{"compound": "orthorhombic TiWO2F6", "space_group": "Amm2", "method": "DFT (r2SCAN)", "electronic permittivity": 3.32}
{"compound": "tetragonal LiBaVO4", "space_group": "I-4", "method": "DFT (r2SCAN)", "electronic permittivity": 3.21, "lowest optical vibration at Γ [cm⁻¹]": 118, "highest vibration at Γ, with the longitudinal shift [cm⁻¹]": 908, "mean frequency of the polar vibrations [cm⁻¹]": 156}
{"compound": "BaPbF4", "space_group": "P4/mmm", "method": "hybrid DFT (HSE06)", "electronic permittivity": 2.58, "lowest optical vibration [cm⁻¹]": -17, "top vibration frequency [cm⁻¹]": 332}
{"compound": "TlUVO6", "space_group": "P21/c", "method": "DFT (r2SCAN)", "electronic permittivity": 4.44, "lowest optical vibration at Γ [cm⁻¹]": 20, "highest vibration at Γ, with the longitudinal shift [cm⁻¹]": 1016, "largest principal Born charge of V [e]": 7.27, "largest principal refractive index": 2.19}
{"compound": "Li2CdGeO4", "space_group": "I-42m", "method": "DFT (r2SCAN)", "electronic permittivity": 3.39, "lowest optical vibration at Γ [cm⁻¹]": 111, "highest vibration at Γ, with the longitudinal shift [cm⁻¹]": 797, "mean frequency of the polar vibrations [cm⁻¹]": 217}
{"compound": "wolframite-type MgWO4", "method": "DFT (r2SCAN)", "electronic permittivity": 4.10, "lowest optical vibration at Γ [cm⁻¹]": 98, "highest vibration at Γ, with the longitudinal shift [cm⁻¹]": 924, "mean frequency of the polar vibrations [cm⁻¹]": 303}
{"compound": "tetragonal LiScO2", "space_group": "I4_1/amd", "method": "DFT (r2SCAN)", "electronic permittivity": 3.94, "lowest optical vibration at Γ [cm⁻¹]": 149, "highest vibration at Γ, with the longitudinal shift [cm⁻¹]": 767, "mean frequency of the polar vibrations [cm⁻¹]": 203}
{"compound": "tetragonal BiPaO4", "space_group": "P4/nmm", "method": "DFT (r2SCAN)", "electronic permittivity": 6.12, "lowest optical vibration at Γ [cm⁻¹]": 52, "highest vibration at Γ, with the longitudinal shift [cm⁻¹]": 615, "mean frequency of the polar vibrations [cm⁻¹]": 156}
{"compound": "rhombohedral Ag9Au7S8", "space_group": "R-3m", "method": "DFT (r2SCAN)", "electronic permittivity": 9.06, "lowest optical vibration at Γ [cm⁻¹]": -3, "highest vibration at Γ, with the longitudinal shift [cm⁻¹]": 377}
{"compound": "rhombohedral CaTiO3", "space_group": "R3c", "method": "DFT (r2SCAN)", "electronic permittivity": 5.22, "lowest optical vibration at Γ [cm⁻¹]": 108, "highest vibration at Γ, with the longitudinal shift [cm⁻¹]": 831, "experiment": "CaTiO3 (Pnma): electronic permittivity = 6 (300 K)"}
{"compound": "rhombohedral K2Hf(BO3)2", "space_group": "R-3m", "method": "DFT (r2SCAN)", "electronic permittivity": 2.96, "lowest optical vibration at Γ [cm⁻¹]": 81, "highest vibration at Γ, with the longitudinal shift [cm⁻¹]": 1401}
{"compound": "orthorhombic NaMg2Se2Cl", "space_group": "Cmc2_1", "method": "DFT (r2SCAN)", "electronic permittivity": 3.42, "lowest optical vibration at Γ [cm⁻¹]": 17, "highest vibration at Γ, with the longitudinal shift [cm⁻¹]": 343}
{"compound": "cubic Na3BiS4", "space_group": "I-43m", "method": "DFT (r2SCAN)", "electronic permittivity": 5.47, "lowest optical vibration [cm⁻¹]": 46, "highest vibration at Γ, with the longitudinal shift [cm⁻¹]": 346, "frequency of Na in step with its own copies [cm⁻¹]": 123}
{"compound": "tetragonal CsLiZnSe2", "space_group": "I-4m2", "method": "DFT (r2SCAN)", "electronic permittivity": 4.77}
{"compound": "trigonal LiNbTeO6", "space_group": "P312", "method": "DFT (r2SCAN)", "electronic permittivity": 4.00, "lowest optical vibration [cm⁻¹]": -52, "highest vibration at Γ, with the longitudinal shift [cm⁻¹]": 747}
{"compound": "Sn2O3", "space_group": "Pmn21", "method": "DFT (r2SCAN)", "electronic permittivity": 5.61}
{"compound": "cubic Rb2NiF6", "space_group": "Fm-3m", "method": "DFT (r2SCAN)", "electronic permittivity": 2.24, "lowest optical vibration at Γ [cm⁻¹]": 86, "highest vibration at Γ, with the longitudinal shift [cm⁻¹]": 675, "lowest polar vibration [cm⁻¹]": 104, "static birefringence": 0.00}
{"compound": "cubic Ca3Be3W2O12", "space_group": "Ia-3d", "method": "DFT (r2SCAN)", "electronic permittivity": 4.19, "lowest optical vibration at Γ [cm⁻¹]": 90, "highest vibration at Γ, with the longitudinal shift [cm⁻¹]": 893}
{"compound": "Tl2BaSnTe4", "space_group": "I-42m", "method": "DFT (r2SCAN)", "electronic permittivity": 10.89}
{"compound": "Sn2SeI2", "space_group": "R-3m", "method": "DFT (r2SCAN)", "electronic permittivity": 10.43}
{"compound": "monoclinic BaS2", "space_group": "C2/c", "method": "hybrid DFT (HSE06)", "electronic permittivity": 4.35, "lowest optical vibration at Γ [cm⁻¹]": 66, "highest vibration at Γ, with the longitudinal shift [cm⁻¹]": 491}
{"compound": "trigonal YOF", "space_group": "P-3m1", "method": "DFT (r2SCAN)", "electronic permittivity": 3.08}
{"compound": "monoclinic BaSrNCl", "space_group": "P2_1/m", "method": "DFT (PBEsol)", "electronic permittivity": 5.11, "lowest optical vibration at Γ [cm⁻¹]": 71, "highest vibration at Γ, with the longitudinal shift [cm⁻¹]": 425, "total width of the hyperbolic ranges [cm⁻¹]": 291}
{"compound": "orthorhombic BiSbTeS2", "space_group": "Pnma", "method": "DFT (r2SCAN)", "electronic permittivity": 12.69}